| Formula | Case | Method | Remark | ¹⁷O quadrupolar coupling constant C_Q [MHz] |
|---|---|---|---|---|
| amorphous InGaZnO₄ (a-InGaZnO₄) | O atom (bonded to 2 In, 1 Ga and 1 Zn; 2.79 Å from the defect) at an O vacancy holding one H (charge -1; as H on metal; the missing O was bonded to 1 In, 2 Ga and 1 Zn; nearest metals Ga at 1.8 Å, Ga at 2.1 Å, In at 2.3 Å, Zn at 2.4 Å and In at 3.7 Å) | HSE06 on r²SCAN geometries | such values missed their lab check; a learned potential made the glass; metals trap two of the electrons, and in HSE06 such forms are almost never as stable as charge +1 | 2.72 |